When CsRbTe (cesium rubidium telluride) (P4/nmm) is calculated with TASK, the computed energy gap is 4.33 eV. We ran r²SCAN on the (100) surface plane of BaLa$_2$O$_2$ (barium lanthanum oxide) (I4/mmm) (8.3 Å film) and found that its E$_{surf}$ is 0.58 J m⁻². When Sr$_4$TaTi$_3$O$_{12}$ (strontium tantalum titanium oxide) (Im$\bar{3}$m) is calculated with GAM, the near-Fermi-level density of states (DOS, window half-width ≈ 0.4 eV) is 0.184 states/eV per atom. We ran mBEEF on a nanosheet of Ti$_3$Te$_2$ (titanium telluride) (I4/mmm) (1 layer) and found that its near-Fermi-level density of states (DOS, window half-width ≈ 0.2 eV) is 0.727 states/eV per atom. When the (001) surface of NiAuSn3 (P21/c) (8.4 Å film) is calculated with SevenNet-0 (machine-learned potential), the E$_{surf}$ is 0.33 J m⁻². We ran PET-OMAD-S+D3(BJ) (machine-learned potential) on a neutral antimony antisite on the gallium site in GaAl$_2$P$_2$Sb (Imm2) (30-atom cell, from the pure elements) and found that its formation enthalpy is 1.78 eV. We ran HISS on the (11$\bar{2}$0) surface plane of Co-Pd compound Co$_5$Pd (P$\bar{3}$m1) (7.6 Å film) (remark: doubtful: the run may have ended in a false, metastable or unconverged electronic or spin state) and found that its work function is 4.27 eV. When a neutral zirconium monovacancy (next to 1 C and 2 O) in Zr$_4$CO (P2/m) (24-atom cell, from the pure elements) is calculated with r²SCAN-L (remark: doubtful: it includes the strain energy of another functional's geometry), the formation enthalpy is 2.94 eV.